trigonal HfS2 (0001) on hexagonal AlN (10-10), fit 3 by r2SCAN+rVV10 => ideal work of separation (W_sep) 0.470 J/m2, shortest nearest-neighbor distance across the interface 2.55 Å, potential step due to the interface dipole -0.0911 eV
tetragonal NdOBr (001)/cubic BaSnO3 (100) interface by r2SCAN+rVV10 with HSE06 band edges (remark: 4f levels left out) => VBO (NdOBr − BaSnO3) -2.02 eV, CBO (NdOBr − BaSnO3) 0.890 eV